First-principles data

TlInN2 (Cm)
functional: PBEsol
lattice constant a: 13.20 Å
lattice constant b: 3.594 Å
lattice constant c: 6.229 Å
density: 8.843 g/cm³
mean distance to the nearest neighbour: 2.173 Å
β of the conventional cell: 118.0 °

ordered Sn0.5Si0.5O2 (Pnc2)
functional: PBE
lattice constant a: 4.805 Å
lattice constant b: 4.562 Å
lattice constant c: 5.664 Å
density: 5.638 g/cm³
mean distance to the nearest neighbour: 1.772 Å
shortest distance from Sn to its first shell of neighbours: 2.039 Å

CoWP (Pnma), +1% biaxial strain in the (001) plane
functional: PBE
lattice constant a: 5.844 Å
lattice constant b: 3.791 Å
lattice constant c: 6.694 Å
density: 12.26 g/cm³
mean distance to the nearest neighbour: 2.259 Å
shortest distance from P to its first shell of neighbours: 2.201 Å

CoGaAl2O6 (R3)
functional: PBE+U
lattice constant a: 4.875 Å
lattice constant c: 13.24 Å